[DFT-r2SCAN] half-Heusler YbPdBi(110) slab, 9.4 Å thick (remark: doubtful): surface energy γ = 0.92 J m-2
[DFT-r2SCAN] Al9 Cu1 Rh5 (R3): V/N = 15.2 Å³ per atom
[DFT-HSE06] Ga4 Ir3 Pt1 Sr2 (P4̄m2), Li dopant on a Ga site (Li_Ga) (site 1 of 3), 1 of 16 replaced: energy of substitution = 1.19 eV
[DFT-HSE06] Cu2ZrSTe2 (C2/m): unit-cell edge length a = 19.65 Å, lattice constant b = 4.021 Å, unit-cell parameter c = 7.283 Å, ρ_calc = 5.888 g/cm3, mean NN distance = 2.494 Å, conventional unit-cell parameter β = 97.71 degrees